α-quartz SiO2(0001) with 9.7 geminal silanols per nm², band of the Si-O stretch of OH bonded to Si (mixed with the motion of the slab's own bonds; the lower in wavenumber of 2 such; one mode per cell), supercell cross-section 1.4 nm² by rev-vdW-DF2 (remark: such values missed their lab check in r2SCAN+rVV10; less sure, as it couples to atoms that were held) -> band position (harmonic approximation) 873 cm-1
H-passivated Si(100)-2×1 surface made up of H–Si–Si–H dimers, band of the skeletal bend at N bonded to two C and Si (mixed with the motion of the slab's own bonds; one mode per cell) at the reacting site after the step Si-H* + Hf(NEtMe)4 → Si-NEtMe* + HfH(NEtMe)3, supercell cross-section 1.2 nm² by DFT-PBEsol (remark: the product may have lower forms; less sure, as it couples to atoms that were held) -> band position (harmonic approximation) 422 cm-1